When PtNiAl2 [P4/mmm] (sheared by +3.38% between the [010] and [001] axes) is calculated with optB88-vdW, the lowest optical phonon at the zone centre (negative if imaginary) is 88.45 cm⁻¹. We ran PET-OMat-S+D3(BJ) (machine-learned potential) on AgBS2 [I-42d] and found that its lowest optical phonon at the zone centre (negative if imaginary) is 22.01 cm⁻¹. We ran PBE+D3 on Ga2AlSbAs2 [P3m1] (remark: doubtful: it includes the strain energy of another functional's geometry) and found that its formation energy is -0.3 eV per atom. When Mg5Zn3Se8 [R3m] is calculated with MACE-MPA-0+D3(BJ) (machine-learned potential), the volume is 19 Å³ per atom. We ran EAM (force field) on Pt3Ag5 [Pm] (remark: without LO-TO splitting) and found that its highest zone-center phonon is 190 cm⁻¹. We ran r2SCAN on Sn4SSeTe2 [P2/m] (remark: doubtful: it includes the strain energy of another functional's geometry) and found that its formation energy is -0.3 eV per atom. When Al2CO (aluminum monoxycarbide) [P-6m2] is calculated with r2SCAN, the volume is 10 Å³ per atom. We ran PBE on a nanosheet of BN (boron nitride) (remark: doubtful) and found that its electron effective mass is 0.95 electron masses. When Sr2ScNbO6 [P4/mmm] is calculated with MACE-MPA-0 (machine-learned potential), the volume is 14 Å³ per atom. When Hf2TaS5Se [P3m1] is calculated with LDA, the density of states within about 0.2 eV of the Fermi level is 0.290 states/eV per atom. When AuScSn2O6 [Pmm2] (at p = 5 GPa) is calculated with PBEsol (remark: doubtful), the hole mass (harmonic mean over directions) is 1.854 m_e. We ran rSCAN on LaAlO3 (lanthanum aluminate) [P3m1] and found that its hole mass (harmonic mean over directions) is 1.171 m_e.